* MoRuIrO6 (P3m1), -1.2% biaxial strain in the (0001) plane: DFT-PBEsol volume per atom 9.4 Å^3/atom